DFT results

r2SCAN+rVV10 gives NiTe3 (space group P-3m1) a bulk modulus of 46 GPa.

r²SCAN gives Pd3AuS4 (space group Cmmm) a bulk modulus of 104 GPa.

r2SCAN+rVV10 predicts that ThSiTe (space group I4/mmm) has a bulk modulus of 81 GPa.

r²SCAN predicts that scandium orthotantalate (space group P-421m) has a bulk modulus of 217 GPa.

r²SCAN gives ScRhTe (space group P63mc) a bulk modulus of 115 GPa.

r²SCAN predicts that B7AsO12 (space group P31) has a bulk modulus of 42 GPa.

r²SCAN predicts that YCoSi (space group Pnma) has a bulk modulus of 98 GPa.

r2SCAN+U gives K3MoO5 (space group P4/nmm) a bulk modulus of 31 GPa.

r2SCAN+rVV10 gives Zr2N2Te (space group Pnma) a bulk modulus of 106 GPa.

r²SCAN predicts that Ta4CN3 (space group P63/mmc) has a bulk modulus of 346 GPa.

r2SCAN+rVV10 predicts that Ti2MoHg (space group Fm-3m) has a bulk modulus of 164 GPa.

r²SCAN gives Ra2P2S6 (space group P21/c) a bulk modulus of 22 GPa.

r2SCAN+rVV10 predicts that Cs2HgSnSe4 (space group C2/c) has a bulk modulus of 22 GPa.

r2SCAN+rVV10 predicts that Mg12SbTe10I (space group P-42m) has a bulk modulus of 37 GPa.

r2SCAN+rVV10 gives BaLaHOF2 (space group P21/m) a bulk modulus of 71 GPa.

r²SCAN gives GeRuO4 (space group Cmmm) a bulk modulus of 262 GPa.

r²SCAN predicts that TcGa2Al (space group P42/mnm) has a bulk modulus of 112 GPa.

PBEsol predicts that In7HfV7O28(CO4) (space group Cm) has a bulk modulus of 84 GPa.

r2SCAN+rVV10 gives Ge3Te2Se (space group P-3m1) a bulk modulus of 59 GPa.

r²SCAN predicts that Ho2ScNi2 (space group R-3) has a bulk modulus of 72 GPa.

r²SCAN gives Zr5O4 (space group I4/m) a bulk modulus of 195 GPa.

r2SCAN+rVV10 gives Be2GeSiAs4 (space group C2) a bulk modulus of 82 GPa.

r²SCAN gives Sc3Hf6Co8 (space group P2/m) a bulk modulus of 130 GPa.

r²SCAN predicts that Hg4P2Se3 (space group P2221) has a bulk modulus of 33 GPa.

r²SCAN predicts that L12 Pt3Sn (space group Pm-3m) has a bulk modulus of 222 GPa.

PBEsol predicts that CaRh3Zn2 (space group P6/mmm) has a bulk modulus of 139 GPa.

r²SCAN predicts that Ir5Ge (space group C2/m) has a bulk modulus of 323 GPa.

r²SCAN gives WB2O6 (space group Pmn21) a bulk modulus of 25 GPa.

r2SCAN+U gives LiFeSnO4 (space group Pnma) a bulk modulus of 114 GPa.

r²SCAN predicts that La2CoScO6 (space group P21/c) has a bulk modulus of 180 GPa.

r²SCAN gives Ba3HfO5 (space group Amm2) a bulk modulus of 103 GPa.

PBEsol gives Pt3Si (space group C2/m) a bulk modulus of 240 GPa.